When Be8SeO7 (#156) is calculated with HSE06 (remark: doubtful: it includes the strain energy of another functional's geometry), the E_mix (ref. BeO and BeSe, both P63mc) is 260.4 meV atom⁻¹.